Simulation summary

| compound | system | method | remark | ionization energy [eV] |
|---|---|---|---|---|
| TiPt2S2Se4 | two-dimensional crystal, uniaxial Δa/a0 = +2%, with a the shortest lattice vector | PBEsol | doubtful | 5.60 |